When the (10-11) In$_4$CuPt$_2$ surface in R-3m (11.0-Å-thick slab) is calculated with HSEsol, the WF is 4.0 eV.
We ran PET-OMat-S (machine-learned potential) on the (11-20) Al$_2$PtIrMg$_4$ surface in P-6m2 (6.5-Å-thick slab) and found that its surface energy γ is 1.2 J/m2.